Crystal	Symmetry	System	Method	Remark	Result
K2HgSnS4	C2	-	MACE-MPA-0 (machine-learned potential)	without LO-TO splitting	highest Γ-point phonon frequency 340 cm^-1
MgZn3SSe3	P3m1	-	M06-SX	-	calculated direct band gap 2.906 eV
orthorhombic ZrNbFe2P2	Pmn21, no. 31	+1.5% shear, axes [001] and [010]	HSE06	-	calculated E_gap 0.0 eV
Rb2CdPb	Cmcm	-	HSE06	-	calculated direct band gap 0.550 eV